First-principles data

- CrB-type YGe (Cmcm): r²SCAN+SOC mean density of states in a window of roughly ±0.2 eV centred on EF 0.456 states/eV per atom, average band velocity magnitude at EF 5.001 10⁵ m/s